Crystal & Space group & Method & Result \\
\hline
TaSn$_{2}$VTe$_{2}$Se$_{6}$ & No. 6 & r2SCAN+D3(BJ) & calculated density 6.341 g/cm³; average nearest-neighbor distance ⟨d$_{NN}$⟩ 2.625 Å; lattice parameter along the a axis 6.889 Å; length of lattice vector b 3.615 Å; lattice parameter c 12.62 Å; conventional unit cell angle β 93.15 degrees \\
Ca$_{4}$PoTe$_{3}$ & No. 221 & HSE06 & calculated density 4.716 g/cm³; average nearest-neighbor distance ⟨d$_{NN}$⟩ 3.211 Å; lattice parameter along the a axis 6.422 Å; average distance from Po to its 6 nearest neighbors 3.211 Å; average distance from Te to its 6 nearest neighbors 3.211 Å \\
VTaB$_{2}$ & No. 6 & r2SCAN & calculated density 10.32 g/cm³; average nearest-neighbor distance ⟨d$_{NN}$⟩ 2.074 Å; average distance from Ta to its 7 nearest neighbors 2.366 Å; average distance from V to its 7 nearest neighbors 2.334 Å \\
K2FeRuO6 & R3m & r2SCAN & calculated density 4.053 g/cm³; average nearest-neighbor distance ⟨d$_{NN}$⟩ 2.067 Å; lattice parameter along the a axis 5.222 Å; lattice parameter c 17.24 Å; average distance from Ru to its 6 nearest neighbors 1.913 Å; average distance from Fe to its 6 nearest neighbors 1.878 Å \\